Si at the (11-23)[1-100] symmetric tilt grain boundary in hcp Ru (substituting for Ru 2.0 Å from the boundary plane, one solute atom per 0.83 nm²) was studied in r2SCAN (remark: this method missed its lab check), where its segregation energy from a substitutional site in bulk Ru (negative if bound) equals -0.42 eV.
phosphorus at the coincidence-lattice interface of ruthenium (0001) with the titanium-terminated (111) face of TiN (one solute atom per 1.01 nm², matched at 16:13 surface cells, rotated by 13.9°, TiN strained by 0.3% and 0.3%) was studied in r2SCAN (remark: not checked against measurements; an idealized interface, with no sites tried inside the TiN), where its segregation energy from a substitutional site in bulk Ru (negative if bound) (most stable site) equals -1.39 eV.
Within r2SCAN, Cl at the coincidence interface of Ru(0001) with β-Si3N4(0001) (substituting on the most open Ru site, one solute atom per 1.58 nm², matched at 25:3 surface cells, rotated by 30°, Si3N4 strained by 2.6% and 2.6%) (remark: not checked against measurements; an idealized interface, with no sites tried inside the Si3N4) is found to have a segregation energy from a substitutional site in bulk Ru (negative if bound) of -2.70 eV.
Within RPBE, interfacial Cu at coincident Ru(0001)/TaN(0001) (WC type, N-terminated) (one solute atom per 1.01 nm², matched at 16:13 surface cells, rotated by 13.9°, TaN strained by 2.2% and 2.2%) (remark: not checked against measurements; an idealized interface, with no sites tried inside the TaN) is found to have a segregation energy from a substitutional site in bulk Ru (negative if bound) (most stable site) of -0.84 eV.